Crystal	Symmetry	System	Functional	Work function [eV]
YMgCu4(100) slab	F-43m	Y termination above 2 Cu	r²SCAN	2.79
TbRh2B2C(112) slab	I4/mmm	B termination above TbRh2C	r²SCAN	4.26
Zr4Co2In5(001) slab	P2/m	In termination above In and Zr	r²SCAN	4.36
Mn3Pt(100) slab	P-4m2	2 Mn termination above MnPt	r²SCAN	4.01
Ni2GaO4(111) slab	Fd-3m	Ga termination above 4 O	r²SCAN	5.93
cubic Laves phase HfNi2(111) slab	-	3 Ni termination above Hf	r²SCAN	4.79
Sr3Al2Sn2(101) slab	Immm	half a layer of Sr termination above Sn	r²SCAN	3.29
coldwellite (Pd3Ag2S)	-	(111) surface plane, Ag termination above 3 Ag	r²SCAN	4.43
CuHg2GaTe4(110) slab	I-4	Te termination above HgGa	r2SCAN+rVV10	3.87
SrMg2 Laves phase(10-11) slab	-	Sr termination above Sr and 2 Mg	r²SCAN	2.36
Y2AlGe3	Pnma	(001) surface, ending in Y over Al	r²SCAN	3.19
Hf6PtAl2(10-10) slab	P-62m	Hf2Pt termination above Hf	r²SCAN	4.29
Zr5CoSb3(0001) slab	P63/mcm	half a layer of Zr2Co termination above Zr3Sb3	r²SCAN	3.34
B2 AuZn	Pm-3m	(100) surface, ending in half a plane of Au over Zn	r²SCAN	4.65
Pt2ZrAl	P63/mmc	(10-11) surface, ending in Al over Zr	r²SCAN	3.78
TaNiP8(0001) slab	P-31c	half a layer of Ni termination above P	r²SCAN	4.70
MnFe2AuN(001) slab	P4/mmm	MnAu termination above Fe2N	r²SCAN	4.28
SmCu4Ag(111) slab	F-43m	3 Cu termination above Ag	r²SCAN	4.22
La2PtCuSn4	Amm2	(113) surface, ending in Pt over Sn	r²SCAN	3.92
CoBe5(111) slab	F-43m	Be termination above Be and Co	r²SCAN	5.09
rutile CrO2(100) slab	-	O termination above Cr	r²SCAN	6.48
HgAs2(10-1) slab	C2/m	As termination above As	r2SCAN+rVV10	4.56
Ca2Pt4P3(101) slab	I-4m2	Ca termination above Pt, Ca and P	r²SCAN	3.24
Zr2RuAl3(10-11) slab	P63/mmc	Zr termination above 2 Al	r²SCAN	3.96
CaAuP(10-12) slab	P63/mmc	AuP termination above 2 Ca	r²SCAN	3.35
ErAl2Ge2(0001) slab	P-3m1	Al termination above Ge	r²SCAN	4.09
La2Mg4RhIr(100) slab	Amm2	Mg termination above LaRh	r²SCAN	3.29
Y2BiO5	P21/c	(321) surface, ending in 3 O (out of Y2O10) over YBi, Y2O7 (out of Y2O10) and YBi	r²SCAN	5.40
Ti9O2N4(10-10) slab	P-3c1	Ti2.5O2 (out of Ti3O2) termination above Ti3N2	r²SCAN	3.32
LaPdIn2(001) slab	Cmcm	LaPd termination above In	r²SCAN	2.77
Ce5AgSn3(10-11) slab	P63/mcm	Sn termination above Ce	r²SCAN	3.16
TiNb3N4(211) slab	Pm-3m	half a layer of Nb2N2 termination above TiNbN2	r²SCAN	3.89